## Sc migration along the fcc Rh Σ11 (113)[1-10] symmetric tilt GB
DFT-r2SCAN results
remark: this method missed its lab check
relative stability of substitutional Sc (energy above the lowest-energy Sc state there): 0.00 eV
relative energy of the substitutional Sc–vacancy pair on Rh sites, referenced to the most stable Sc state there: 0.77 eV